Calculated properties

Compound & Space group & Case & Functional & Lowest optical-branch frequency at the BZ center (negative for an imaginary mode) [1/cm] \\
\hline
HfPdGe & F$\bar{4}$3m, cubic & on the lattice of TiPdGe & GGA-PBEsol & 202.0 \\